First-principles data

| crystal | system | method | remark | ICOHP before modification, averaged over the intact back bonds to the Ge and Si neighbors of surface Si that goes on to bind 1 added F [eV] | ICOHP_avg of unbroken back bonds to Ge and Si (modified surface, surface Si bonded to 1 added F) [eV] |
|---|---|---|---|---|---|
| Si0.5Ge0.5(100)-(2×1) with one H per dimer atom, after substituting F for 6.5 H per nm² | surface unit cell of 1.23 nm² | r2SCAN+rVV10 | a rebuilt layer, which a real surface needn't reach; from a provisional projection; one random arrangement of the alloy | -5.37 | -5.51 |